First-principles data

MoO2Br2 on Br/Mo(110) at an Br precoverage of 5.3 atoms/nm², surface cell area 1.12 nm² / rev-vdW-DF2 (remark: the layer rearranges into a higher form than its reference, and a lower one may exist) / shortest Mo_ads–Mo_surf distance: 2.52 Å / shortest Br-Mo distance (adsorbate Br, surface Mo): 2.79 Å / shortest O-Mo distance (adsorbate O, surface Mo): 2.05 Å / length of the longest Mo-Br bond within the adsorbed species: 2.61 Å / length of the longest Mo-O bond within the adsorbed species: 2.11 Å
Mo2N(001) slab (β phase, Mo/N termination) with MoO(NH) adsorbed / rev-vdW-DF2 / shortest Mo_ads–Mo_surf distance: 2.65 Å / shortest N-Mo distance (adsorbate N, surface Mo): 2.09 Å / shortest O-Mo distance (adsorbate O, surface Mo): 2.02 Å / internal Mo-N bond length of the adsorbate: 1.90 Å / internal N-H bond length of the adsorbate: 1.02 Å / internal Mo-O bond length of the adsorbate: 1.86 Å